bare Co(0001), surface Co atom (bonded to H and 9 Co; level with the adsorbate-free surface's top heavy atom; one of 2 alike) beside reacted H2 (split into 2 × H (on Co)), coverage 1.19 per nm² by r2SCAN on r2SCAN+rVV10 geometries (remark: other products may be lower) → Q_Bader of Co (ground state) 0.04 e, Bader charge on Co in the core-hole state, including the charge of the hole -0.08 e, on-site spin magnetic moment μs of Co (ground state, no core hole) 1.72 Bohr magnetons, local spin moment of Co in the presence of the core hole 0.44 Bohr magnetons